## HgPb2O3 (C2/c, No. 15)
DFT-HSE06 results
computed minimum direct band gap: 2.27 eV
computed fundamental gap including spin–orbit effects: 1.85 eV

## HfRbCsCl6 (F-43m, No. 216)
DFT-HSE06 results
computed minimum direct band gap: 5.55 eV
computed fundamental gap including spin–orbit effects: 5.45 eV

## NbCsS3 (P63mc, No. 186)
DFT-HSE06 results
computed minimum direct band gap: 1.14 eV

## Ba3Br5F (Amm2)
DFT-HSE06 results
computed minimum direct band gap: 5.05 eV

## KMg(CO3)F (P-6)
DFT-HSE06 results
computed minimum direct band gap: 7.63 eV

## UBa2O2Br2F4 (C2/m, No. 12)
DFT-HSE06 results
computed minimum direct band gap: 2.05 eV

## Sn2KSe4 (Cm, No. 8)
DFT-HSE06 results
computed minimum direct band gap: 2.25 eV

## Ti3Ba8SiS16 (Pm, No. 6)
DFT-HSE06 results
computed minimum direct band gap: 3.11 eV

## LuOI (P4/nmm, No. 129)
DFT-HSE06 results
computed minimum direct band gap: 4.55 eV

## CaLiSb (Pnma, No. 62)
DFT-HSE06 results
computed minimum direct band gap: 1.21 eV
computed fundamental gap including spin–orbit effects: 1.05 eV

## NaAlI4 (I-4)
DFT-HSE06 results
computed minimum direct band gap: 4.80 eV

## SnCl2F2 (Cmce, No. 64)
DFT-HSE06 results
computed minimum direct band gap: 4.00 eV